First-principles data

ε-Ag<sub>3</sub>Sn(1 0 0) surface (space group Pmmn), 9.5 Å film by PBEsol → workfunction 4.50 eV
rhombohedral Al4C3 (space group R-3m) by r2SCAN → cell parameter a 3.334 angstrom, unit cell dimension c 24.92 angstrom; vs experimental value: a = 3.33, c = 24.89 Å (9R, X-ray diffraction)
rhombohedral Mg<sub>2</sub>SnGeO<sub>6</sub> (space group R3) by MACE-MPA-0 (machine-learned potential) → C<sub>44</sub> 97.08 GPa, ν<sub>VRH</sub> 0.265, polycrystalline longitudinal sound velocity 7.615 km/s, polycrystalline shear wave velocity 4.305 km/s, Debye temperature Θ<sub>D</sub> from the average sound velocity 647.1 K
tetragonal K<sub>3</sub>NbO<sub>8</sub> (space group I-42m), point defect V<sub>K</sub>[0] (8-fold site), 24-atom cell by PBEsol → total spin moment per cell 1 μ_B, maximum spin magnetic moment on a single atom 0.083 μ_B
rhombohedral Hf<sub>2</sub>Ta<sub>3</sub>C<sub>5</sub> (space group R-3m), point defect O<sub>C</sub> (site 2 of 3), 6.67% O by TPSS → average DOS within approximately ±0.4 eV of the Fermi level 0.250 states/eV per atom
SrMg (space group Pm-3m) by PBE → average DOS within approximately ±0.2 eV of the Fermi level 0.904 states/eV per atom, Fermi-surface average of v<sub>F</sub> 4.698 10⁵ m/s
cubic Ta<sub>2</sub>NbIr(1 1 0) surface (space group Fm-3m), 4.5 Å film by r2SCAN → workfunction 4.36 eV
InSbSe<sub>3</sub>, nanosheet by LDA (remark: doubtful: it includes the strain energy of another functional's geometry) → formation energy -0.31 eV/atom
monoclinic PtPdSi<sub>2</sub> (space group P2<sub>1</sub>/m), point defect Pt<sub>Pd</sub>[0], 32-atom cell, from the pure elements by PBE → formation energy -0.23 eV
Na2SeO4 (space group Fddd) by r²SCAN+rVV10 → calculated widest band gap in the vicinity of the Fermi level 4.221 eV, calculated energy gap between occupied and unoccupied states 4.221 eV
hexagonal HfNbAlC (space group P-6m2), point defect Zr<sub>Nb</sub> (site 1 of 2), 25% Zr by RPBE → average DOS within approximately ±0.4 eV of the Fermi level 0.343 states/eV per atom
monoclinic AgSe(0 1 0) surface (space group C2/c), 6.2 Å film by LDA → mean NN distance 2.603 angstrom, film thickness t from the outermost nuclear positions 3.577 angstrom, closest atom–atom distance 2.592 angstrom
monoclinic SnGeSi<sub>2</sub>O<sub>8</sub> (space group Pm) by PBE → calculated band gap 2.34 eV
monoclinic PdNiSi<sub>2</sub>(0 1 0) surface (space group P2<sub>1</sub>/m), 6.8 Å film by PBE → workfunction 4.69 eV
Ag2Nb2N3F3 (space group C2), Co substituting for Ag (next to 3 F and 2 N), 12.5% Co by r²SCANh (remark: doubtful) → calculated widest band gap in the vicinity of the Fermi level 0.837 eV
trigonal CuNiTe<sub>2</sub> (space group P-3m1) by PET-OMat-S (machine-learned potential) → formation energy -0.09 eV/atom